RPBE//r²SCAN+rVV10 predicts that the etch step *PH + HF(g) → F (on 1 Ga) + *PH-H (HF splitting its H-F bond; once the site has reacted with 1 HF) on clean GaP(110) (1.25 nm² slab cell) (remark: not checked against measurements; other bonds change too) has an energy change for the same dissociation on going from isolated reactants to the most stable product identified (whose bonding need not match the equation) of -0.32 eV.